formula & space group & theory & magnetostriction λ100 in PBE [ppm] & magnetostriction λ111 in PBE [ppm] & polycrystalline magnetostriction in PBE [ppm] \\
\hline
Heusler Co2FeGe & Fm-3m & PBE with spin-orbit coupling & 19 & 46 & 35 \\